[r²SCAN+rVV10] SbXe2F9 [Cc]: atomic volume = 17.8 Å3/atom